NpP (Fm-3m); DFT-PBEsol; magnetic moment: 1.80 μ_B/atom